Simulation summary

We ran rev-vdW-DF2 on Te4O4Se3S (space group Cm) (remark: doubtful: it relaxed to a cell whose proportions differ from the given one's by over 8%) and found that its energy of mixing ΔE_mix (reference states: TeOSe and TeOS, both in space group P21/m) is 1.345 meV per atom.